{"formula": "CH2C(C)CHC adsorbed on O-precovered Ru(0001) with 9.8 O atoms per nm²", "case": "slab cell with a surface area of 1.02 nm²", "xc": "rev-vdW-DF2", "remark": "this method missed its lab check on clean surfaces; the layer rearranges into a higher form than its reference, and a lower one may exist", "formation energy w.r.t. CH4(g) + H2(g) [eV]": 6.28, "ΔE_ads relative to the clean surface (positive = weaker adsorption) [eV]": 1.98}